Within r²SCAN, the (100) surface of CaAgSb (space group Pnma) (ending in Ca over Ag) (remark: The ionisation energy lies outside the usual range, so it may be wrong) is found to have a surface energy of 0.74 J/m².
A vacant O site adjacent to O-site Cl in zinc monoxide was studied in HSE06, where its transition level above valence band (+3/+1) equals 1.19 eV and its transition level below conduction band (+3/+1) equals 1.34 eV.
Within r²SCAN, the (20-1) surface of Y4N2Te2Se (space group C2/m) (top layer a half layer of Se, then YTe) is found to have a tensile surface stress averaged over directions of 1.0 N/m.
Within HSE06, a vacant Be site in alpha-beryllium dichloride is found to have a transition level above valence band (+1/0) of 0.22 eV, a transition level below conduction band (+1/0) of 7.63 eV, a transition level above valence band (0/-1) of 2.95 eV, a transition level below conduction band (0/-1) of 4.90 eV, a transition level above valence band (-1/-2) of 3.40 eV and a transition level below conduction band (-1/-2) of 4.45 eV.
The (1-11) surface of SrAg2SnSe3S (space group P1) (top layer SeS, then SrAg2Sn and, on the other side, top layer 2 Se, then SrAg2Sn) was studied in r²SCAN+rVV10, where its mean surface energy equals 0.36 J/m² and its mean tensile surface stress averaged over directions equals 1.0 N/m.
The (001) surface of BaSm2S4 (space group Pnma) (ending in S over S and Ba) was studied in r²SCAN+rVV10, where its outer atoms move out from slab middle (S) equals -0.12 Å.
C4H4O4Pb (space group P2_1/c) was studied in r²SCAN+rVV10, where its exfoliation energy equals 15.2 meV/Å², its exfoliation energy equals 17 meV/atom, its layer ionisation energy equals 5.99 eV and its layer electron affinity equals 2.16 eV.
Sn-site Al in rutile tin(IV) oxide (space group P4_2/mnm) was studied in DD-RSH-CAM, where its transition level above valence band (+2/+1) equals 0.32 eV, its transition level below conduction band (+2/+1) equals 3.81 eV, its transition level above valence band (+1/0) equals 1.42 eV, its transition level below conduction band (+1/0) equals 2.72 eV, its transition level above valence band (0/-1) equals 1.99 eV and its transition level below conduction band (0/-1) equals 2.14 eV.
Se-site F in Ag2Al2TeSe3 (space group C2) (Wyckoff position 4c at (0.25, 0.27, 0.71)) was studied in HSE06, where its transition level above valence band (+1/-1) equals 1.60 eV and its transition level below conduction band (+1/-1) equals 0.59 eV.
Interstitial S in KCu4AsS4 (space group P21) (in the growth that favours it most) was studied in r²SCAN with HSE06 band edges (remark: further charges may be stable), where its formation energy with Fermi level at valence band top (charge 0) equals 1.42 eV and its formation energy with Fermi level at valence band top (charge -2) equals 4.43 eV.
Within r²SCAN+rVV10, the (001) surface of bismuth disulfide (space group C2/m) (top layer S, then Bi, from the bulk band edges) is found to have an ionization potential of 5.12 eV.
Sr-site La in SrCaZnP2 (space group Cmc2_1) was studied in r²SCAN with HSE06 band edges, where its transition level above valence band (+1/0) equals 0.97 eV and its transition level below conduction band (+1/0) equals 0.03 eV.